Calculated properties

Within PBEsol, Hf3Si3N8 (R3) is found to have a mean electron effective mass of 1.00 m_e.